[LDA] Cd4SSeTe2 in Pmm2: directional harmonic mean hole mass ⟨1/m_h*⟩⁻¹ = 0.111 m_0, G_H = 15.77 GPa, Young's modulus (Voigt–Reuss–Hill average) = 42.94 GPa
[optB88-vdW] BaSrO2 in P4/mmm, (110) surface, 10.9 Å film: ionization potential (IP) = 3.35 eV
[GGA-PBE] BaLi₂GeSe₄ in I-42m, No. 121: directional harmonic mean hole mass ⟨1/m_h*⟩⁻¹ = 0.672 m_0
[PW91] Sr₂HfZrO₆ in I4/m, No. 87, (100) facet, 5.7 Å thick layer: ionization potential (IP) = 4.91 eV
[revTPSS] Pd₂Sb₂TeSe in P2₁, No. 4 (remark: doubtful: it includes the strain energy of another functional's geometry): E_mix (ref. PdSbSe and PdSbTe, both P213) = 12.61 meV atom⁻¹
[SCAN] rock-salt SrS, (110) facet, 16.9 Å thick layer: ionization potential (IP) = 4.29 eV
[PET-OMat-S (machine-learned potential)] In₄AlAs₅ in Cm, No. 8, (010) facet, 4.3 Å thick layer: specific surface energy = 0.40 J m-2
[WC] TiGeSi in C2/c, No. 15, (001) facet, 8.6 Å thick layer: workfunction = 3.93 eV
[PET-OMat-S (machine-learned potential)] In₂GaAlSb₄ in Pmm2, No. 25, point defect Vac_In⁰, pure-element reservoirs, 32-atom supercell: E_f = 2.04 eV
[GGA-PBEsol] willemite-II Si3N4 in I-43d, neutral Si vacancy, 28-atom cell: net spin magnetisation per cell = 4 Bohr magnetons, max. atomic spin moment m_s = 0.422 Bohr magnetons
[LDA (VWN)] PtS₂ in P-3m1, No. 164, 2D slab, 2 ML: m_e* = 0.35 m_0
[GGA-PBEsol] Nb2GaC MAX phase in P63/mmc, neutral Ga interstitial, 32-atom cell, from the pure elements (remark: doubtful): E_f = 1.21 eV
[GGA-PBEsol] ScLa₂FeO₆ in R-3, No. 148 (remark: not the ground state; doubtful): m_e* = 1.66 m_0
[r²SCAN] TaSi₃C₄ in P3m1, No. 156: density of states within about 0.4 eV of the Fermi energy = 0.241 states/eV per atom
[GGA-PBEsol] TiMo3CN3 in P3m1, neutral Ti-on-Mo antisite (site 3 of 3), 32-atom cell, from the pure elements: E_f = -1.76 eV
[GGA-PBEsol] IrPtSi₂ in P2₁/m, No. 11, (001) facet, 6.0 Å thick layer: specific surface energy = 2.05 J m-2
[r²SCAN] ZrTe₂ in P-3m1, No. 164, point defect Br_Te, 25% Br doping, -0.75% biaxial strain in the (0001) plane: density of states within about 0.4 eV of the Fermi energy = 0.442 states/eV per atom
[r2SCAN+rVV10] MgCd₃O₄ in Pm-3m, No. 221 (remark: doubtful: it includes the strain energy of another functional's geometry): formation energy per atom = -1.65 eV atom⁻¹
[r²SCAN] C14 Laves phase BaMg₂, (10-10) facet, 11.4 Å thick layer: mean nearest-neighbour (NN) spacing = 3.311 Å, geometric slab thickness excluding atomic radii = 9.686 Å, separation of the closest pair of atoms = 3.053 Å
[GGA-PBE] MgZn₄S₅ in R3m, No. 160, (11-20) facet, 5.8 Å thick layer: calculated min. direct gap = 2.671 eV
[GGA-PBEsol] CdHgZnSe₃ in P3m1, No. 156, (11-20) facet, 4.2 Å thick layer: electron affinity χ = 3.94 eV
[GGA-PBE] Na₃HF₂ in C2/m, No. 12, (100) facet, 10.0 Å thick layer: electron affinity χ = 0.96 eV
[HSE06@PBE] w-BN, point defect P_N, substituted fraction x = 1/18: calculated width of the largest electronic gap close to E_F = 5.456 eV, calculated HOMO-LUMO energy gap ΔE_HL = 5.456 eV; vs expt.: undoped BN (h-BN, P63/mmc): band gap 6.1 eV
[GGA-PBEsol] MgZn₂O₃ in Imm2, No. 44, (010) facet, 9.7 Å thick layer: ionization potential (IP) = 6.20 eV
[GGA-PBEsol] SnGeSiN4 in P21/m (remark: without LO-TO splitting): highest Γ-point phonon frequency = 960 cm^-1
[GGA-PBE] NbGa3 in Fmmm: density of states within about 0.4 eV of the Fermi energy = 0.210 states/eV per atom
[PET-OMAD-S (machine-learned potential)] In₃P₂As in I-4m2, No. 119, (100) facet, 8.4 Å thick layer: specific surface energy = 0.63 J m-2
[MACE-MPA-0 (machine-learned potential)] stannite CuZn₂InSe₄, point defect Vac_In⁰, pure-element reservoirs, 32-atom supercell: E_f = 2.72 eV
[GGA-PBE] KNiFeAs₂ in I-4m2, No. 119, (100) facet, 7.6 Å thick layer (remark: doubtful): specific surface energy = 0.86 J m-2
[GGA-PBEsol] tetragonal Nb₄N₃, (100) facet, 10.9 Å thick layer: workfunction = 3.29 eV
[r²SCAN] AlSi₂ in R-3m, No. 166: mean atomic volume = 17.4 Å3/atom
[r2SCAN+D3(BJ)] HfTiSe₄ in P-3m1, No. 164, point defect Bi_Se (next to 3 Ti), substituted fraction x = 1/16 (remark: doubtful: the average over energy may be far from the value at the Fermi level itself, and can even change the other way): density of states within about 0.4 eV of the Fermi energy = 0.269 states/eV per atom